HSE06 on r2SCAN geometries run on amorphous In-Ga-O with In:Ga = 3:1, metal atom (of those within 4 Å) whose 1s level changes most at interstitial H (charge +1) (remark: such values missed their lab check; a learned potential made the glass; some sites aren't minima in HSE06; some sites include a lasting rearrangement of the glass) finished: absolute ⁷¹Ga C_Q (mean of 8 sites where that metal is Ga) = 19.2 MHz, ⁷¹Ga QCC magnitude (C_Q), min. of 8 sites where the metal is Ga = 13.2 MHz, maximum magnitude of C_Q(⁷¹Ga) over 8 such Ga sites = 27.0 MHz, 1σ spread in the absolute ⁷¹Ga quadrupole coupling constant C_Q across 8 sites where the atom is Ga = 4.7 MHz, site-averaged size of the nuclear quadrupole coupling constant C_Q of ⁷¹Ga over 4 sites with 4 O neighbors = 21.6 MHz, site-averaged size of the nuclear quadrupole coupling constant C_Q of ⁷¹Ga over 3 sites with 5 O neighbors = 16.8 MHz
r2SCAN run on amorphous In-Ga-O with In:Ga = 1:5, O atom (bonded to 1 In and 2 Ga at 1.83 to 2.12 Å), defect-free, quenched sample 6 (remark: such values missed their lab check; a learned potential made the glass) finished: ¹⁷O quadrupole coupling C_Q (eQV_zz/h) = 4.40 MHz, quadrupolar asymmetry parameter η_Q = 0.56
binary-encounter-Bethe (BEB) theory on G0W0 levels//ωB97X-D3(BJ) run on gaseous GaMe2(NHtBu), name: (tert-butylamido)dimethylgallium (remark: not checked against measurements) finished: position of the maximum in the electron ionisation cross-section = 74 eV
r2SCAN ΔSCF on r2SCAN+rVV10 geometries run on clean Co(0001), F atom (bonded to W, and to Co of the surface; F-W 1.99 Å, F-surface Co 2.09 Å; one of 2 alike) of intact adsorbed WF6, coverage 1.19 per nm² (remark: its lab check passed, but had no case like this; partly dissociated, with a bond stretched by over 18%) finished: F 1s BE (vs. E_F, one-point calibration to experiment) = 683.97 eV
rev-vdW-DF2 run on reaction Ni(dmap)2* → Ni(CH3N(CH3)CH2C(CH3)O)(dmap)* + H* on Ni/Si-terminated NiSi(111) precovered with 2.6 N(CH3)2 per nm², 1.54 nm² cell, dmap: 1-dimethylamino-2-propoxide (remark: this method missed its lab check on clean surfaces' barriers; the layer rearranges into a higher form than its reference, and a lower one may exist; a lower path, on which other bonds change too, may exist; any barrier to entering the layer is left out) finished: E_TS − E(gas-phase reactant) = -0.42 eV
r2SCAN run on amorphous In-Ga-O with In:Ga = 1:1, O atom (neighbours Ga at 1.82 Å (which has 4 O), Ga at 2.08 Å (4 O), In at 2.15 Å (6 O), In at 2.27 Å (6 O); 2.36 Å from the defect) at an O vacancy (charge 0; the missing O was bonded to 1 In and 2 Ga; nearest metals In at 1.5 Å, Ga at 1.8 Å, Ga at 2.5 Å, Ga at 3.0 Å and Ga at 3.6 Å) (remark: not checked against measurements; a learned potential made the glass; with the core hole its sign may differ) finished: initial-state ΔBE(O 1s) vs. the O mean in the defect-free film = 0.66 eV, initial-state O 1s core-level binding energy shift relative to the same atom in the defect-free structure = 0.50 eV
HSE06-D3(BJ)//r2SCAN+rVV10 run on α-AlF3(11-20), reaction Al* + 3 F* + HCOOH(g) → Al vacancy + AlF2(HCOO)(g) + HF(g) at a top Al atom (originally bonded to 5 F), 1.39 nm² cell (remark: r2SCAN+rVV10 missed its lab check on which materials etch) finished: energy of the overall reaction per atom removed = 3.56 eV
DD-PBE0 run on Cl on O's site in amorphous In-Zn oxide (In:Zn = 1:3), at an O site originally bonded to Zn at 1.95 Å, Zn at 1.98 Å, Zn at 2.01 Å, In at 2.22 Å (remark: a learned potential made the glass; not checked against measurements; one site in one model) finished: Fermi level, counted upwards from the conduction band minimum, at which the ion takes two electrons and parts into a neutral O vacancy and a distant ion (charge +1) = 0.68 eV
RPBE run on F segregated to the Σ17 (530)[001] symmetrical tilt grain boundary in body-centered cubic Mo, 1.15 solute atoms per nm² (remark: the same calculation in r2SCAN missed its lab check) finished: impurity segregation energy at its preferred segregation site, relative to its preferred site in bulk molybdenum (negative if bound) = -2.07 eV
r2SCAN run on amorphous In-Ga-Zn oxide (In:Ga:Zn = 2:1:3), Zn atom (bonded to 4 O; 3.56 Å from the defect) at an O vacancy holding two H (charge 0; as two H on metals; the missing O was bonded to 1 Ga and 3 Zn; nearest metals Zn at 1.9 Å, Zn at 2.0 Å, Zn at 2.5 Å, Ga at 3.2 Å and Zn at 3.3 Å) (remark: such values missed their lab check; a learned potential made the glass) finished: ⁶⁷Zn C_Q = 18.9 MHz, quadrupolar asymmetry parameter η_Q = 0.32
RPBE ΔSCF on r2SCAN+rVV10 geometries run on clean Ru(0001), surface Ru atom (bonded to 9 Ru, and to 2 C of the adsorbate; 0.1 Å above the adsorbate-free surface's top heavy atom) beside intact adsorbed CoCp2, coverage 0.99 per nm² (remark: its lab check passed, but had no case like this; may be in another magnetic state) finished: Ru 3d5/2 BE (vs. E_F, one-point calibration to experiment) = 279.52 eV, ΔBE(Ru 3d5/2) vs. the substrate peak = -0.47 eV
harmonic transition-state theory on r2SCAN+rVV10//rev-vdW-DF2 run on the reaction SiF3N(CH3)2* → SiF2N(CH3)2* + F* on Mo/Si-terminated tetragonal MoSi2(110) (remark: the same calculation in rev-vdW-DF2 missed its lab check on barriers; DFT didn't follow the whole path) finished: log10 of the reactive uptake coefficient per gas-surface collision at T = 300 °C = -2.7
r2SCAN with HSE06 band edges run on alpha-quartz germania (No. 152), point defect Rh_Ge, in the growth that favours it most, with chemical potentials relative to the elements of -0.21 eV for Rh and -2.57 eV for Ge (remark: an unsure finite-size correction; not checked against measurements) finished: formation energy (charge +3, Fermi level at VBM) = -0.11 eV, formation energy (charge -3, Fermi level at VBM) = 18.14 eV
rev-vdW-DF2 run on MoO2Br2* dissociation into MoO2Br* and Br* on Si-terminated Mo3Si(110) with 14.8 preadsorbed H atoms per nm², 1.35 nm² cell (remark: the barrier may be too high, as the path starts above the reactants' lowest state; the layer rearranges into a higher form than its reference, and a lower one may exist) finished: Mo-Br separation at the saddle point for the dissociating bond = 4.33 Å, magnitude of the imaginary frequency at the transition state in the rigid-slab approximation = 22 cm-1, net charge on the adsorbate at the saddle point (Bader partitioning) = -2.55 e, zero-point energy contribution to the forward activation barrier = -0.03 eV
HSE06 run on monoclinic hafnia, Ba_Hf-H_i complex, charge 0, spin 1/2, about C1 symmetry, nucleus: Ba with 8 O at 2.39 to 3.22 Å and 1 H at 2.95 Å, part of the defect, 4.43 Å from the atom with the most spin (remark: this charge is never the stable one; the isotropic part lacks core polarization) finished: principal ¹³⁷Ba hyperfine value (smallest in size) = 58.6 MHz, principal ¹³⁷Ba hyperfine value (middle in size) = 59.0 MHz, principal ¹³⁷Ba hyperfine value (largest in size) = 140 MHz
HSE06 on r2SCAN geometries run on amorphous Ga-Zn-O with Ga:Zn = 1:2, Zn atom (neighbours O at 1.93, 1.98 and 2.02 Å; H at 1.69 Å; nearest metal Zn at 2.86 Å; 1.69 Å from the defect) at an O vacancy holding one H (charge 0; as H on metal; the missing O was bonded to 1 Ga and 2 Zn; nearest metals Zn at 1.2 Å, Ga at 1.7 Å, Zn at 2.5 Å, Zn at 3.3 Å and Ga at 3.4 Å) (remark: not checked against measurements; a learned potential made the glass; it may ionize in a larger cell; the isotropic part lacks core polarization; this form is never the stable one in HSE06) finished: isotropic value of the ⁶⁷Zn hyperfine A tensor = 78.0 MHz, ⁶⁷Zn HFC tensor principal value of least magnitude = 71.0 MHz, ⁶⁷Zn hyperfine coupling A_yy (intermediate-magnitude principal value) = 72.9 MHz, principal value of A(⁶⁷Zn) with the largest magnitude = 90.1 MHz
r2SCAN+rVV10 run on a single H adatom on Nb(110) (remark: not checked against measurements) finished: adatom binding energy relative to the free atom (negative = bound) = -3.378 eV
rev-vdW-DF2//r2SCAN+rVV10 run on reconstructed C54 TiSi2(001) slab with 3.8 I per nm² adsorbed, reaction HI(g) → I(surface) + 1/2 H2(g), 1.57 nm² cell (remark: not checked against measurements; a rebuilt layer, which a real surface needn't reach; r2SCAN+rVV10's magnetism here may be an artefact) finished: mean energy change of the reaction on going from zero to this coverage = -1.97 eV
BEEF-vdW on rev-vdW-DF2 geometries run on bare GaN(10-10), ordered monolayer of the phosphonic acid C12H27O3P (R-PO(OH)2 → RPO3H* + H*, R = dodecyl, H* on a surface anion), 4.06 molecules per nm², 2 per cell (remark: this kind of calculation missed its lab check; such changes were mostly too negative; protons moved, so the layer isn't quite the equation's product) finished: WF shift vs. uncoated substrate (flat-band vacuum-level step) = 0.69 eV
PBEsol run on cubic W (tungsten) (No. 229), foreign Ru atom on the (110) crystal face, unreconstructed, with the step along [1-11], on the vicinal (5 4 -1) surface with terraces 11.6 Å wide, one Ru per 8.2 Å of step, with Ru as an adatom on the terrace finished: Ru magnetic moment = 0.0 μ_B
r2SCAN run on C substituting for Si at the coincidence interface of Si-terminated NiSi2(111) with Si-terminated 3C-SiC(111), one solute atom per 1.13 nm², matched at 9:13 surface cells, rotated by 13.9°, SiC strained by 2.9% and 2.9% (remark: not checked against measurements; an idealized interface, with no sites tried inside the SiC; the solute relaxes over 1 Å off that site) finished: segregation energy from its most stable form, off the lattice sites beside an empty Si site, in bulk NiSi2 (negative if bound) (most stable site) = -1.70 eV
PBEsol ΔSCF on HSE06 geometries run on amorphous HfO2 on amorphous Al2O3, Al atom (bonded to 4 O at 1.70 to 1.84 Å; 2.6 Å from the defect's centre; 4.4 Å into the amorphous Al2O3 from the interface) at an O vacancy (charge +2; 5.1 Å into the amorphous Al2O3 from the interface) in a stack (remark: atoms' shifts narrowly missed their lab check; one small model of the interface; includes a wider rearrangement of the stack; the frozen core made Al's shifts 12% off in test molecules) finished: aluminum 2p binding energy minus its average over the interior of the amorphous Al2O3 lacking the defect = 1.29 eV, initial-state Al 2p CLS vs. the mean line of the defect-free a-Al2O3 interior = 1.30 eV, final-state relaxation component of the aluminum 2p photoemission shift from the average line inside the amorphous Al2O3 before the defect is introduced = -0.01 eV
rev-vdW-DF2//r2SCAN+rVV10 run on atomic N adsorbed on bare α-Al2O3(1-102), coverage 0.82 per nm² (remark: not checked against measurements) finished: adsorption energy, defined as E(adsorbate/surface) − E(surface) − E(free adsorbate) = -1.13 eV, adsorption energy with respect to 1/2 N2(g) = 4.02 eV
r2SCAN run on amorphous In-Ga-O with In:Ga = 2:1, In atom (bonded to 5 O at 2.00 to 2.43 Å), defect-free, quenched sample 7 (remark: such values missed their lab check, which had only other elements; a learned potential made the glass) finished: ¹¹⁵In C_Q = -286 MHz, quadrupolar asymmetry parameter η_Q = 0.42